First-principles data

compound  space group  case  theory  remark  result
α-Al2O3  R-3c  Ir on Al's site, charge -2, spin 1, about C3 symmetry, nucleus: Al with 6 O at 1.81 to 2.08 Å, 2.76 Å from the atom with the most spin, mean of 3 alike  PBEsol on HSE06 geometries  this charge is never the stable one  ²⁷Al quadrupolar coupling constant -2.90 MHz; spin-up minus spin-down electron count in the atom's Voronoi cell 0.002 electrons
Cl diffusion along the [1$\bar{2}$10] symmetric tilt boundary with a (10$\bar{1}$2) boundary plane in hcp Ru  -  -  r²SCAN  this method missed its lab check  E$_{a}$ along [1$\bar{2}$10], with any defect formation energy included 2.03 eV; E$_{a}$ along [10$\bar{1}$$\bar{1}$], with any defect formation energy included 3.43 eV; activation energy difference relative to bulk diffusion, along the easiest direction -1.98 eV; activation energy in the easiest direction minus the bulk value, plus the segregation energy -3.01 eV
the reaction N2H4* → 2 NH2* on Rh(111) precovered with 1.9 (MeCp) per nm²  -  1.57 nm² cell  RPBE//rev-vdW-DF2  -  forward activation barrier from the adsorbed reactant 0.57 eV; activation barrier for the back reaction starting from separately adsorbed products 1.87 eV
indium phosphide (InP)  -  point defect Re$_{In}$, most stable geometry for each charge state  HSE06  -  defect level E(+1/0) − E$_{v}$, hydrostatic strain with ΔV/V₀ = -1.5% 0.534 eV; defect level E(+1/0) − E$_{v}$, hydrostatic strain with ΔV/V₀ = +1.5% 0.574 eV; CTL (+1/0) referenced to the valence band edge, -2% in-plane biaxial strain on (001) 0.461 eV; CTL (+1/0) referenced to the valence band edge, +2% in-plane biaxial strain on (001) 0.455 eV; defect level E(+1/0) − E$_{v}$, uniaxially stressed along [110] to -1% strain 0.498 eV; defect level E(+1/0) − E$_{v}$, uniaxially stressed along [110] to +1% strain 0.528 eV
amorphous In-Ga-Zn-O (In:Ga:Zn = 1:3:6)  -  In atom (bonded to 5 O and 1 H; to 5 O without the defect; 1.88 Å from the defect) at an O vacancy with one H 2.3 Å away (charge -1; as H on metal; the missing O was bonded to 1 Ga and 3 Zn; the metals nearest to the vacant site are Ga at 1.5 Å, Zn at 1.7 Å, Zn at 1.7 Å, Zn at 2.6 Å and In at 3.4 Å)  r²SCAN  such values missed their lab check, which had only other elements; a learned potential made the glass; metals trap two of the electrons, and in HSE06 such forms are almost never as stable as charge +1  quadrupole coupling constant C_Q of ¹¹⁵In -103 MHz; η$_{Q}$ 0.81
sinoite (Si$_{2}$N$_{2}$O)  -  Al$_{Si}$–P$_{Si}$ complex, most stable geometry for each charge state  r²SCAN  the pair may not be bound; not checked against measurements  (2-/0) thermodynamic transition level above the valence band edge 4.65 eV; d(E$_{T}$ − E$_{V}$)/dp, 0/-2 level 51 meV/GPa; d(E$_{C}$ − E$_{T}$)/dp, 0/-2 level 15 meV/GPa
Al on Si's site near the interface of SiO2 on the polar faces of 4H-SiC  -  3.2 Å into the 4H-SiC from interface 1, the Si face, (0001), of 4H-SiC against SiO2  HSE06  one site in one model; shallow levels aren't counted  most stable defect charge state at the valence-band edge of 4H-SiC 0.00 e; defect charge state with the Fermi level at the conduction band edge of 4H-SiC -1 e
amorphous In-Ga-Zn oxide (In:Ga:Zn = 2:1:3)  -  In atom (bonded to 5 O; 2.97 Å from the defect) at interstitial H (charge +1; as a hydroxyl; nearest metals Ga at 2.2 Å, Zn at 2.4 Å, Zn at 2.6 Å, Ga at 2.9 Å and In at 2.9 Å)  r²SCAN  not checked against measurements; a learned potential made the glass; without the cell's charged background, about 0.2 eV higher per unit of positive charge; with the core hole its sign may differ  initial-state In 1s core-level shift (CLS) from the mean In binding energy in the defect-free film 0.20 eV; ΔE$_{B}$(In 1s, initial state) with respect to the same site in the defect-free cell 0.11 eV
TiN(111), with a full layer of NH in the places of the next N  -  band of the N-H stretch of hydrogen-bonded NH bonded to three Ti (2 modes per cell) at the reacting site after the step N-H* + MoO2Cl2 → N-MoO2Cl* + HCl, 0.9 nm² cell  r2SCAN+rVV10  an idealized termination; the product may have lower forms  mean bond length ⟨r⟩ of the stretching bonds 1.019 Å; Cartesian interatomic force constant along the bond 40.2 eV/Å²; H···O hydrogen-bond length 2.19 Å
bixbyite In$_{2}$O$_{3}$  No. 206  point defect F$_{i}$, M$_{tot}$ = 1 μ_B at q = 0, M$_{tot}$ = 0 μ_B at q = -1  HISS  one vibration describes it poorly; such barriers missed their lab check, and real ones can be far lower  classical barrier to electron trapping by the defect in charge state 0, from configuration-coordinate curves 0.01 eV
gallium nitride (GaN)  -  Sc$_{Ga}$–N$_{i}$ complex, charge +1, spin 1, about Cs symmetry, nucleus: Ga with 4 N at 1.90 to 1.93 Å, 1.93 Å from the atom with the most spin  HSE06  -  C$_{Q}$(⁶⁹Ga) 42.2 MHz; quadrupolar asymmetry parameter η$_{Q}$ 0.21; spin-up minus spin-down electron count in the atom's Voronoi cell 0.039 electrons; s-projected spin magnetization within the atom's PAW sphere 0.005 electrons; p contribution to the site's PAW-sphere spin magnetisation 0.032 electrons; atomic d spin population ρ$_{d}$ (PAW sphere) 0.014 electrons
gaseous BBr3(py)  -  name: tribromo(pyridine)boron  binary-encounter-Bethe (BEB) theory on G0W0 levels//ωB97X-D3(BJ)  not checked against measurements  total electron ionization cross section at 10 eV 0.298 Å²; total electron ionization cross section at 12 eV 2.41 Å²; total electron ionization cross section at 15 eV 6.46 Å²; total electron ionization cross section at 20 eV 12.8 Å²; total electron ionization cross section at 30 eV 21.3 Å²; total electron ionization cross section at 50 eV 27.6 Å²
otherwise bare AlSb(110)  -  reaction C2H5* + H* → C2H6(g) (recombinative desorption) at two bonded surface atoms (Al-C2H5 and Sb-H), 1.61 nm² supercell  r2SCAN+rVV10  not checked against measurements  overall reaction energy, products separated -0.12 eV; ΔE$_{rxn}$ (adsorbed products, before desorption) -0.38 eV; energy needed to release the adsorbed product into the gas phase 0.26 eV
Al/Ru-terminated RuAl(110) with one Ru atom 2.1 Å below the surface replaced by Zn  -  -  rev-vdW-DF2  -  Δz of Zn from the topmost clean-surface atoms (positive outward) -2.03 Å; off-center displacement of Zn 0.08 Å; shortest Zn–Al distance 2.66 Å; shortest Zn–Ru distance 2.78 Å; partial charge on Zn from Bader analysis -0.24 e; largest host-lattice atomic displacement u$_{max}$ 0.22 Å
amorphous gallium-zinc oxide (2:1 Ga:Zn)  -  O atom (bonded to 3 Ga; 2.91 Å from the defect) at an O vacancy (charge +2; the missing O was bonded to 2 Ga and 1 Zn; nearest metals Zn at 1.7 Å, Ga at 2.2 Å, Ga at 2.6 Å, Ga at 3.1 Å and Zn at 3.1 Å)  r²SCAN  not checked against measurements; a learned potential made the glass; includes a lasting rearrangement of the glass; without the cell's charged background, about 0.2 eV higher per unit of positive charge; with the core hole its sign may differ  initial-state O 1s core-level shift (CLS) from the mean O binding energy in the defect-free film -0.40 eV; ΔE$_{B}$(O 1s, initial state) with respect to the same site in the defect-free cell -0.03 eV
gaseous CoH(EtCp)  -  -  ωB97X-D3(BJ)  -  molecular dipole moment 1.73 D